DFT-PBEsol run on polar orthorhombic (Pca21) HfO2 with Mg on 3.12% of the cation sites and compensating vacancies on 1.56% of the O sites, clamped to the polar phase's (111) plane at +1% biaxial strain, in its own lowest orientation, one quasi-random Hf31MgO63 cell (remark: not checked against measurements) finished: shortest edge of the pseudocubic cell = 5.041 Å, middle edge of the pseudocubic cell = 5.066 Å, longest edge of the pseudocubic cell = 5.247 Å
PBEsol on HSE06 geometries run on β-Si3N4 in P63/m, Mg on Si's site next to a vacancy of N, charge -2, spin 1/2, on the N site with 3 Si at a mean 1.73 Å, about Cs symmetry, nucleus: N with 3 Si at 1.72 to 1.78 Å, 1.78 Å from the atom with the most spin finished: isotropic ¹⁴N hyperfine coupling a = 9.84 MHz, axial ¹⁴N hyperfine coupling b (A∥ = a + 2b) = 0.68 MHz, quadrupole coupling eQVzz/h of ¹⁴N = -2.20 MHz, net spin on the atom (in its Voronoi cell) = 0.014 electrons